We ran r²SCAN on Bi2(OH)3F3 (P-6) and found that its magnetization M is 0.0 μ_B/atom.

We ran r²SCAN on BaCN2 (R-3m) and found that its magnetization M is 0.0 μ_B/atom.

When LaCuCd (P-62m) is calculated with PBEsol, the magnetization M is 0.0 μ_B/atom.

We ran r²SCAN+rVV10 on ScNiSi3 (Cmmm) and found that its magnetization M is 0.0 μ_B/atom.

We ran r²SCAN on Ba4ZnSn2WO12 (P4/mmm) and found that its magnetization M is 0.0 μ_B/atom.

We ran r²SCAN on LaTaON2 (Imma) and found that its magnetization M is 0.0 μ_B/atom.

We ran r²SCAN+rVV10 on RbBr3 (Cmc21) and found that its magnetization M is 0.0 μ_B/atom.

We ran r²SCAN on TiOsS (F-43m) and found that its magnetization M is 0.0 μ_B/atom.

We ran PBEsol on SrHf2N3 (P-3m1) and found that its magnetization M is 0.0 μ_B/atom.

We ran r²SCAN on NbFePt2 (P4/mmm) and found that its magnetization M is 0.0 μ_B/atom.

We ran r²SCAN+rVV10 on defect chalcopyrite ZnGa2Te4 (I-4) and found that its magnetization M is 0.0 μ_B/atom.

When Hf2CTe (P63/mmc) is calculated with r²SCAN, the magnetization M is 0.0 μ_B/atom.

We ran r²SCAN on ThCo (Cmcm) and found that its magnetization M is 0.0 μ_B/atom.

We ran r²SCAN+rVV10 on HgTl3 (R-3m) and found that its magnetization M is 0.0 μ_B/atom.

When Li4BaAl (Cmcm) is calculated with r²SCAN, the magnetization M is 0.0 μ_B/atom.

When MgIn2Te4 (I-4) is calculated with r²SCAN+rVV10, the magnetization M is 0.0 μ_B/atom.

We ran r²SCAN+rVV10 on Li2SiS3 (Cmc21) and found that its magnetization M is 0.0 μ_B/atom.

We ran r²SCAN on Li2PdH2 (I4/mmm) and found that its magnetization M is 0.0 μ_B/atom.

We ran r²SCAN+rVV10 on Be2(BO3)(ClO2) (C2) and found that its magnetization M is 0.0 μ_B/atom.

We ran r²SCAN on NaPd2 (Fd-3m) and found that its magnetization M is 0.0 μ_B/atom.

When RbNi3HgS2 (R-3m) is calculated with r²SCAN (remark: the magnetic order is undecided), the magnetization M is 0.0 μ_B/atom.

When Na3BF6 (Fm-3m) is calculated with r²SCAN+rVV10, the magnetization M is 0.0 μ_B/atom.

When CaRu2Si2 (I4/mmm) is calculated with r²SCAN, the magnetization M is 0.0 μ_B/atom.

When IrCd2Zn3 (R-3m) is calculated with r²SCAN, the magnetization M is 0.0 μ_B/atom.

We ran r²SCAN on Ti4OS7 (P21/m) and found that its magnetization M is 0.0 μ_B/atom.

We ran r²SCAN on RbBaIrH6 (R-3m) and found that its magnetization M is 0.0 μ_B/atom.

When Cs3NbO4 (I-42m) is calculated with r²SCAN, the magnetization M is 0.0 μ_B/atom.

When ThMn2Al3 (P6/mmm) is calculated with PBE, the magnetization M is 0.0 μ_B/atom.

When RbCd4As3 (P4/mmm) is calculated with r²SCAN+rVV10, the magnetization M is 0.0 μ_B/atom.

We ran r²SCAN+rVV10 on CaCd2Br6 (P-31m) and found that its magnetization M is 0.0 μ_B/atom.

We ran r²SCAN on ordered KMnSb0.5P0.5 (P4mm) and found that its magnetization M is 0.0 μ_B/atom.

We ran r²SCAN on ErGa2 (Imma) (remark: 4f moments left out) and found that its magnetization M is 0.0 μ_B/atom.